Simulation summary

We ran rev-vdW-DF2//r2SCAN+rVV10 on the reaction O-H* + SiPh(OMe)3 → O-SiPh(OMe)2* + MeOH (first ligand exchange) on hydroxylated monoclinic HfO2(-111), with 2.3 terminal OH and 2.3 bridging OH per nm² (1.31 nm² cell) (remark: not checked against measurements) and found that its precursor-state adsorption energy before reaction (negative = bound) is -1.89 eV, its net reaction energy including product desorption, from separated reactants to separated products is -1.71 eV, its energy of the adsorbed products relative to the separated reactants, before desorption is -2.75 eV and its product desorption energy is 1.04 eV.
When the reaction GeH4(g) → GeH3* + H* (dissociative adsorption) at the two atoms of one dimer (bare Si and bare Si) on otherwise hydrogen-terminated Si(001) 2x1 surface (lateral cell area of 2.36 nm²) is calculated with HSE06-D3(BJ)//r2SCAN+rVV10 (remark: not checked against measurements), the precursor-state adsorption energy before reaction (negative = bound) is -0.43 eV and the energy of the product relative to the separated reactants is -2.59 eV.
We ran ωB97M-V//r2SCAN+rVV10 with a CCSD(T) cluster correction on the reaction O-H* + Si2Cl6 → O-Si(SiCl3)Cl2* + HCl (first ligand exchange; SiCl3 = trichlorosilyl) on amorphous SiO₂ with 4.1 OH/nm² (lateral cell area of 1.45 nm²) (remark: not checked against measurements; one patch of a glass that a learned potential made) and found that its precursor-state adsorption energy before reaction (negative = bound) is -0.81 eV, its net reaction energy including product desorption, from separated reactants to separated products is -0.68 eV, its energy of the adsorbed products relative to the separated reactants, before desorption is -1.00 eV and its product desorption energy is 0.32 eV.
We ran HSE06-D3(BJ)//r2SCAN+rVV10 on the reaction Si-H* + MoO2Cl2 → Si-MoO2Cl* + HCl (ligand exchange on a hydrogen-ended surface) on H:Si₀.₅Ge₀.₅(100)-2×1 (two H per dimer, one on each atom) (lateral cell area of 1.22 nm²) (remark: not checked against measurements; one random arrangement of the alloy) and found that its precursor-state adsorption energy before reaction (negative = bound) is -0.67 eV, its net reaction energy including product desorption, from separated reactants to separated products is 0.25 eV, its energy of the adsorbed products relative to the separated reactants, before desorption is -0.07 eV and its product desorption energy is 0.33 eV.
When the etch step (*Ge)3GeF + HF(g) → (*Ge)2GeF2 + *GeH (HF breaking the Ge-Ge back bond) on H-Ge(111) surface with each top Ge atom singly terminated (1.25 nm² slab model) is calculated with r2SCAN+rVV10 (remark: not checked against measurements), the adsorption energy of the pre-reaction complex (negative if exothermic) is -0.47 eV and the E(product) − E(separated reactants) is 0.24 eV.
We ran r2SCAN+rVV10 on the reaction GaCl3(g) → GaCl2* + Cl* (dissociative adsorption; GaCl2 goes to the Ga atom and Cl to the As atom) at a threefold atom at the trench's edge and the dimer atom that it bears (bare Ga and bare As) on clean GaAs(001)-β2(2×4) (2.55 nm² cell) (remark: not checked against measurements) and found that its precursor-state adsorption energy before reaction (negative = bound) is -1.65 eV and its ΔE_rxn from the separated reactants to the product, at the most favourable site found is -1.16 eV.
We ran rev-vdW-DF2//r2SCAN+rVV10 on the etch step (*N)2(*NH)Si(SH) + HF(g) → (*N)2(*NH)SiF + H2S(g) (HF replacing SH) on β-Si₃N₄(0001) with NH₂ and NH coverages of 6.0 and 6.0 nm⁻² (1.50 nm² slab model) (remark: not checked against measurements) and found that its adsorption energy of the pre-reaction complex (negative if exothermic) is -0.46 eV, its reaction energy ΔEr (free reactants → free products) is -0.83 eV, its reaction energy before product desorption (relative to isolated reactants) is -1.10 eV and its desorption energy of the gas-phase product is 0.27 eV.